Crystal; Space group; Method; Magnetic moment [μB per atom]
Hf₅Sn₄; P6₃/mcm; r²SCAN; 0.0
PdCu₂Be₆; I4₁/amd; r2SCAN+rVV10; 0.0
Cs₃HI₂; Amm2; r2SCAN+rVV10; 0.0
CaSnTe2; Fd-3m; r2SCAN+rVV10; 0.0